| Crystal | System | Method | Remark | C_Q(¹⁷O) [MHz] | Quadrupole asymmetry parameter η |
|---|---|---|---|---|---|
| underdense amorphous InGaZnO4 of density 5.24 g/cm³ | O atom (bonded to 3 In and 1 Zn; 3.84 Å from the defect) at an O vacancy (charge 0; the missing O was bonded to 1 In, 1 Ga and 1 Zn; nearest metals Zn at 1.7 Å, In at 1.7 Å, Ga at 2.8 Å, In at 3.1 Å and Ga at 3.3 Å) | r2SCAN | such values missed their lab check; a learned potential made the glass | 2.26 | 0.56 |